First-principles data

Q: What does MACE-MPA-0 (machine-learned potential) give for Ca3MgS3O [Amm2] (remark: doubtful: the cell and its end members may not have kept one structure)?
A: The E_mix (ref. Ca3MgO4 and Ca3MgS4, both Cmmm) is 61.88 meV per atom.